DFT results

formula & case & theory & remark & result \\
\hline
clean Ru(0001) & reaction C3H7ClSi* → C3H7* + ClSi* at a full inhibitor layer of trichloro(propyl)silane (bound by Si(nPr)Cl3 → SiC3H7Cl* + 2 Cl*; 1.3 per nm²), 1.57 nm² surface unit cell & transition-state theory on optB88-vdW//r2SCAN+rVV10 & r2SCAN+rVV10 missed its lab check on layers' densities and losses; a higher saddle may lie on the way; an unconfirmed saddle; the products may lie far above their lowest places; with estimated vibrations & log k_b (base 10, backward reaction, s⁻¹) at 250 °C 9.0 \\
non-crystalline SiO2 with 4.1 surface OH groups per square nanometer & reaction OH* + phenol → OPh* + H2O, 1.45 nm² supercell, gas pressure 10 Pa & transition-state theory on ωB97M-V//r2SCAN+rVV10 & r2SCAN+rVV10 missed its lab check on sticking probabilities; one patch of a glass that a learned potential made; the slab has a lower form & log k_b (base 10, backward reaction, s⁻¹) at 250 °C 1.8; log10 of the reaction probability per surface collision at 250 °C -8.9 \\